{"compound": "reduced-density amorphous InGaZnO4 (ρ = 5.24 g cm⁻³)", "system": "O atom (bonded to 2 Ga and 1 Zn; 3.14 Å from the defect) at interstitial H (charge +1; as a hydroxyl; nearest metals In at 2.6 Å, In at 2.6 Å, In at 2.9 Å, Ga at 3.1 Å and In at 3.1 Å)", "method": "LAK on r2SCAN geometries", "remark": "such values missed their lab check; a learned potential made the glass; the sign means little, as η is near 1", "oxygen-17 quadrupolar coupling C_Q [MHz]": -4.03}